Calculated properties

amorphous mixed oxide of indium, gallium and zinc in the atomic proportions 2:1:2, 28 In atoms, sample 7, generated by quenching, no defect introduced by r²SCAN with semicore states (remark: such values missed their lab check, which had only other elements; a learned potential made the glass) → mean absolute C_Q(¹¹⁵In) (all sites) 228 MHz, mean indium-115 quadrupolar coupling magnitude C_Q for the 3 atoms with 4 oxygen nearest neighbours 258 MHz, mean indium-115 quadrupolar coupling magnitude C_Q for the 9 atoms with 5 oxygen nearest neighbours 250 MHz, mean indium-115 quadrupolar coupling magnitude C_Q for the 16 atoms with 6 oxygen nearest neighbours 209 MHz
amorphous mixed oxide of indium, gallium and zinc in the atomic proportions 3:2:1, 36 In atoms, sample 4, generated by quenching, no defect introduced by r²SCAN with semicore states (remark: such values missed their lab check, which had only other elements; a learned potential made the glass) → mean absolute C_Q(¹¹⁵In) (all sites) 225 MHz, mean indium-115 quadrupolar coupling magnitude C_Q for the 14 atoms with 5 oxygen nearest neighbours 218 MHz, mean indium-115 quadrupolar coupling magnitude C_Q for the 20 atoms with 6 oxygen nearest neighbours 222 MHz
amorphous InGaO_x (In/Ga = 1/5), defect-free by DFT (r2SCAN) (remark: such values missed their lab check, which had only other elements; a learned potential made the glass) → ensemble average of the mean ¹¹⁵In C_Q magnitude over 8 quenched structures 218 MHz, ¹¹⁵In NMR quadrupolar coupling C_Q (mean absolute value, minimum over 8 melt-quench models) 178 MHz, mean absolute ¹¹⁵In quadrupolar coupling constant C_Q (maximum of 8 quenched samples) 244 MHz, 1σ sample-to-sample spread in the mean absolute ¹¹⁵In quadrupolar coupling constant C_Q across 8 quenched samples 22 MHz
amorphous In-Zn oxide (In:Zn = 1:5), 12 In atoms, defect-free, quenched sample 5 by r²SCAN with semicore states (remark: such values missed their lab check, which had only other elements; a learned potential made the glass) → mean absolute C_Q(¹¹⁵In) (all sites) 231 MHz, mean indium-115 quadrupolar coupling magnitude C_Q for the 3 atoms with 5 oxygen nearest neighbours 271 MHz, mean indium-115 quadrupolar coupling magnitude C_Q for the 7 atoms with 6 oxygen nearest neighbours 202 MHz
amorphous In-Ga oxide (In:Ga = 1:1), 36 In atoms, defect-free, quenched sample 5 by r²SCAN with semicore states (remark: such values missed their lab check, which had only other elements; a learned potential made the glass) → mean absolute C_Q(¹¹⁵In) (all sites) 211 MHz, mean indium-115 quadrupolar coupling magnitude C_Q for the 20 atoms with 5 oxygen nearest neighbours 211 MHz, mean indium-115 quadrupolar coupling magnitude C_Q for the 15 atoms with 6 oxygen nearest neighbours 207 MHz